First-principles data

- Fe3Si on Ge(001): r2SCAN with HSE06 band edges Schottky barrier height for electrons 0.497 eV, Schottky barrier height for holes 0.155 eV
- NbN (100) [Fm-3m]/InGaAs2 (100) [P-4m2] [zincblende (110)]: r2SCAN+rVV10 with HSE06 band edges (remark: this method failed a lab check: a barrier's change between two metals on one substrate) Schottky barrier height for electrons 0.186 eV, Schottky barrier height for holes 0.373 eV
- Ge2As2Te5 (0001) [P-3m1]/K2S3 (110) [Cmc21]: r2SCAN+rVV10 with HSE06 band edges valence band offset Ev(Ge2As2Te5) − Ev(K2S3) 0.262 eV, conduction band offset Ec(Ge2As2Te5) − Ec(K2S3) -1.65 eV
- Ca3V2O8 (100) [C2/m]/Si2N2O (110) [Cmc21]: r2SCAN+rVV10 work of separation W_sep 1.95 J m-2, smallest cross-interface atomic separation 1.63 Å, dipole potential step across the interface -1.45 eV
- Al (111) [Fm-3m]/Ge4As2Te7 (0001) [R-3m]: r2SCAN+rVV10 (remark: this method failed a lab check: work of separation) work of separation W_sep 0.612 J m-2
- Nb (100) [Im-3m]/NaHF2 (01-12) [R-3m]: r2SCAN+rVV10 with HSE06 band edges (remark: this method failed a lab check: a barrier's change between two metals on one substrate) Schottky barrier height for electrons 1.32 eV, Schottky barrier height for holes 8.09 eV
- I4mm Pb2ZrTiO6(110) [perovskite (100)] on Cmcm Sr2Ta2O7(010), fit 2: r2SCAN+rVV10 work of separation W_sep 1.26 J m-2, smallest cross-interface atomic separation 2.11 Å, dipole potential step across the interface 0.129 eV
- Ta2C (01-11) [P-3m1]/MnAs (10-10) [P63/mmc]: r2SCAN+rVV10 work of separation W_sep 2.82 J m-2, smallest cross-interface atomic separation 2.26 Å, contact potential across the interface -0.351 eV
- I41/amd ThCl4(001) on Pna21 CdP2(100): r2SCAN+rVV10 work of separation W_sep 0.340 J m-2, smallest cross-interface atomic separation 2.81 Å, dipole potential step across the interface 0.134 eV
- Ag (100) [Fm-3m]/ZnIn2Te4 (100) [I-4]: r2SCAN+rVV10 with HSE06 band edges (remark: this method failed a lab check: a barrier's change between two metals on one substrate) Schottky barrier height for electrons 0.761 eV, Schottky barrier height for holes 0.685 eV
- ordered In0.5Ga1.5O3 in No. 2: r²SCAN modulus of rigidity 70 GPa, E 184 GPa
- TiSi2 (010) [Cmcm]/AlF3 (01-12) [R-3c]: r2SCAN+rVV10 (remark: this method failed a lab check: work of separation) work of separation W_sep 0.740 J m-2
- Er (10-11) [P63/mmc]/BN (110) [F-43m]: r2SCAN+rVV10 smallest cross-interface atomic separation 2.29 Å, dipole potential step across the interface -1.54 eV
- Pbcn W2C(101) on R-3m RbDyO2(0001): r2SCAN+rVV10 smallest cross-interface atomic separation 3.52 Å, dipole potential step across the interface 3.04 eV
- Pt (110) [Fm-3m]/Hf5Al3N (10-10) [P63/mcm]: r2SCAN+rVV10 work of separation W_sep 5.44 J m-2, smallest cross-interface atomic separation 2.41 Å, contact potential across the interface 0.708 eV
- CaF2 (110) [Fm-3m]/Ag2GeO3 (001) [P212121]: r2SCAN+rVV10 work of separation W_sep 0.850 J m-2, smallest cross-interface atomic separation 2.22 Å, dipole potential step across the interface -1.20 eV